First-principles data

compound, space group, functional, volume [Å³ per atom]
cubic Cu7Pb, Fm-3m, r²SCAN+SOC, 13.2